{"formula": "TiAl8C7", "sg": "R-3m, no. 166", "case": "(0001) facet", "xc": "r2SCAN", "surface energy [J/m²]": 1.17}
{"formula": "Mo3Al6Si4", "sg": "P6_3/mmc, no. 194", "xc": "r2SCAN", "shear modulus [GPa]": 70, "Young's modulus [GPa]": 180}
{"formula": "Ni11Ir24Sb", "sg": "Pmmm, no. 47", "case": "(001) facet", "xc": "r2SCAN", "surface energy [J/m²]": 2.20}
{"formula": "CdSn4Te5", "sg": "R-3m, no. 166", "xc": "r²SCAN+rVV10", "bulk modulus [GPa]": 49}
{"formula": "LiMnTe2", "sg": "I-42d, no. 122", "xc": "r2SCAN", "formation energy [eV per atom]": -0.61}
{"formula": "Zr2Ru3Si", "sg": "P6_3/mmc, no. 194", "xc": "PBEsol", "shear modulus [GPa]": 68, "Young's modulus [GPa]": 184}
{"formula": "barium triselenide (BaSe3)", "sg": "P-42_1m, no. 113", "xc": "r²SCAN+rVV10", "mean surface energy of the equilibrium shape [J/m²]": 0.52, "share of the equilibrium shape on its main form of face [%]": 31, "flatness of the equilibrium shape": 1.2, "elongation of the equilibrium shape": 1, "sphericity of the equilibrium shape": 0.95, "formation energy of a 5 nm particle [eV per atom]": -1.152}
{"formula": "BiCu2SbSe2S2", "sg": "Pmn2_1, no. 31", "case": "(100) facet", "xc": "r²SCAN+D4", "surface energy [J/m²]": 0.47}